Simulation summary

PBEsol gives an ordered alloy with Zn on 1 of 16 Cu sites in Cu (space group Fm-3m) (neutral Cu15Zn cell of symmetry Im-3m, in tension along [110], other stresses relaxed) a Cauchy stress at 10% tensile strain of 4.78 GPa. HSE06 on r2SCAN geometries gives an H atom (of a hydroxyl; nearest O at 0.989 and 1.70 Å; its O has Ga at 1.87 Å (which has 4 O), In at 2.19 Å (6 O)) at interstitial H (charge -1; as a hydroxyl; nearest metals Ga at 2.5 Å, In at 2.7 Å, In at 2.8 Å, In at 3.0 Å and Ga at 3.0 Å) in amorphous In-Ga-Zn oxide (In:Ga:Zn = 2:3:1) (remark: such values missed their lab check, which had only other elements; a learned potential made the glass; it may ionize in a larger cell; metals trap two of the electrons, and in HSE06 such forms are almost never as stable as charge +1) a ²H QCC (C_Q) of 0.216 MHz and an asymmetry parameter of the nuclear quadrupole interaction of 0.06.